Computed values

PtTe (0001) on a Si3Ge (210) [diamond structure (310)] substrate | r²SCAN+rVV10 with HSE06 band edges (remark: this method failed a lab check: a barrier's change between two metals on one substrate) | Schottky barrier to the conduction band 0.32 eV | Schottky barrier to the valence band 0.51 eV
Cu2Sb/SiGe (110) metal-semiconductor junction | r2SCAN | interfacial energy 0.72 J/m^2
Bi3W on amorphous Al2O3 | r2SCAN (remark: a learned potential made the glass; this method failed a lab check: effective work function on HfO₂) | gate electrode EWF 4.249 eV
crystalline V3HfC4/a-HfSiO4 interface, interfacial oxygen 2 nm⁻² | r2SCAN (remark: a learned potential made the glass; this method failed its lab check) | gate electrode EWF 5.275 eV